First-principles data

With DD-r²SCANH, we obtain for AsBaO<sub>6</sub>Sb (space group #149) (under 4 GPa) a calculated bandgap of 6.87 eV.
With MVS, we obtain for Se<sub>2</sub>Si (space group #122) (under 3 GPa) a calculated bandgap of 2.81 eV. In experiments on Se2Si (phase not stated) at ambient pressure, the band gap is 2.4 eV.
Calculations on Cd<sub>4</sub>PbSe<sub>5</sub> (space group #44) (+1.8% [100]/[010] shear strain) with DD-RSH-CAM+SOC yield a calculated bandgap of 2.13 eV.
Calculations on BaGa<sub>2</sub>Ni<sub>2</sub> (space group #139) with DFT-PBEsol yield a calculated bandgap of 0.00 eV.
With DFT-HSE06, we obtain for As<sub>2</sub>BGa (space group #160) (under 2.5 GPa) a calculated bandgap of 0.97 eV.
Calculations on AlSiTe (space group #166) with rev-vdW-DF2 yield a calculated bandgap of 0.88 eV.
With DFT-HSE06, we obtain for GeInSb (space group #186) a calculated bandgap of 0.00 eV.
With DFT-r2SCAN, we obtain for NaO<sub>4</sub>TaTl<sub>2</sub> (space group #8) a calculated bandgap of 3.22 eV.
With HISS, we obtain for BaSrGa2Ge2 (space group P4mm) a calculated bandgap of 0.00 eV.
Calculations on F<sub>8</sub>In<sub>2</sub>Ta (space group #12) with rVV10 yield a calculated bandgap of 0.00 eV.
With DFT-HSE06, we obtain for ordered Mg<sub>0.6</sub>Zn<sub>0.2</sub>Cd<sub>0.2</sub> (space group #44) (under 1 GPa) a calculated bandgap of 0.00 eV.
Calculations on PtRh (space group #59) with rSCAN yield a calculated bandgap of 0.00 eV.
With GW (G₀W₀@r²SCAN), we obtain for MgPbSSe (space group #12) a calculated bandgap of 2.52 eV.
Calculations on post-perovskite CaO<sub>3</sub>Sn (+2% strain along the [100] axis, no transverse cell relaxation) with r²SCAN0 yield a calculated bandgap of 5.23 eV. In the lab, unstrained CaO3Sn (orthorhombic perovskite, Pnma) shows a band gap of 4.4 eV.
With r²SCAN0, we obtain for Ba<sub>2</sub>NaO<sub>4</sub>Sc (space group #123) a calculated bandgap of 2.81 eV.
With BEEF-vdW, we obtain for Au<sub>2</sub>O<sub>2</sub>Sr (space group #141) a calculated bandgap of 1.67 eV.
With HSEsol, we obtain for Ta3AgAu2 (space group C2/m) a calculated bandgap of 0.00 eV.
With HSE06+D3, we obtain for Mo<sub>2</sub>Se<sub>6</sub>W (space group #8) (under 1.5 GPa) a calculated bandgap of 1.37 eV.
Calculations on Mo<sub>2</sub>Nb<sub>4</sub>Ta<sub>3</sub> (space group #164) (at the lattice parameters of Nb<sub>4</sub>W<sub>3</sub>Mo<sub>2</sub>) with DFT (LDA) yield a calculated bandgap of 0.00 eV.
Calculations on ordered Ag<sub>2</sub>ZnSiSe<sub>1.5</sub>S<sub>2.5</sub> (space group #1) (+4.5% strain along the [100] axis, no transverse cell relaxation) with GW (G₀W₀@r²SCAN) yield a calculated bandgap of 2.33 eV.
Calculations on rhombohedral Al<sub>4</sub>C<sub>3</sub> (+5.4% [0001]/[11-20] shear strain) with rVV10 yield a calculated bandgap of 1.32 eV. When unstrained Al4C3 (R-3m) is measured, the band gap is 3.0 eV (approximate value).
With GW (G₀W₀@PBEsol), we obtain for PbS<sub>3</sub>SeZn<sub>2</sub> (space group #8) a calculated bandgap of 1.33 eV.
With N12, we obtain for In<sub>2</sub>MnS<sub>4</sub>Sn (space group #121) a calculated bandgap of 0.22 eV.
With DFT-PBEsol, we obtain for ordered In<sub>0.2</sub>Ga<sub>0.8</sub>P (space group #160) (-2% strain applied along the [0001] axis) a calculated bandgap of 0.99 eV.
With DSH, we obtain for ordered Cs<sub>0.5</sub>Rb<sub>0.5</sub>InO (space group #8) a calculated bandgap of 1.78 eV.
With LC-ωPBE, we obtain for K2GaCoO4 (space group Pm) (on the lattice of K2AuCoO4) a calculated bandgap of 9.17 eV.
With OFR2, we obtain for AgAu<sub>3</sub>Zn<sub>4</sub> (space group #166) (under 5 GPa) a calculated bandgap of 0.00 eV.
With DFT-PBEsol, we obtain for GeHf<sub>2</sub>Si<sub>2</sub>V (space group #65) (at the lattice parameters of Ti<sub>2</sub>VSi<sub>2</sub>Ge) a calculated bandgap of 0.00 eV.
With DFT (LDA), we obtain for MnP-type TeZr a calculated bandgap of 0.00 eV.
Calculations on RuTaW<sub>4</sub> (space group #35) with DFT-r2SCAN yield a calculated bandgap of 0.00 eV.
Calculations on O<sub>6</sub>Sc<sub>3</sub>Y (space group #148) with PBEsol0+SOC yield a calculated bandgap of 6.62 eV.
With DFT-HSE06, we obtain for Cd<sub>2</sub>MgSc<sub>6</sub>Zn<sub>3</sub> (space group #65) a calculated bandgap of 0.00 eV.